We ran r2SCAN meta-GGA on Rb3Pd2CuTe2 in C2/m and found that its formation energy is -0.6 eV/atom.
We ran PBEsol, for the best-conducting or the mean polarisation on LiTi2B2H2 in R-3m (wavelength: 633, thickness: 10) and found that its energy of the lowest plasmon for the best-conducting or the mean polarisation is 19.53 eV.
We ran HSE06 hybrid DFT on CsCl-type cesium auride in Pm-3m and found that its theoretical band gap is 1.3 eV. Experiment gives it an optical gap of 2.5 eV (strong excitonic absorption threshold, weaker absorption at lower energies, optical absorption).
When sodium orthovanadate (Na3VO4) in Pmn2_1 is calculated with r2SCAN meta-GGA, the highest vibration at Γ, without the longitudinal shift is 845 cm⁻¹, the strongest Raman line between 700 and 1400 cm⁻¹ is 841 cm⁻¹, the scattering efficiency of the strongest Raman line between 700 and 1400 cm⁻¹ is 65.1 10⁻⁹ per cm and steradian, the scattering efficiency of all the Raman lines between 700 and 1400 cm⁻¹, longitudinal ones aside is 91.6 10⁻⁹ per cm and steradian and the share of the strongest Raman line between 700 and 1400 cm⁻¹ in the spectrum's area is 39 %.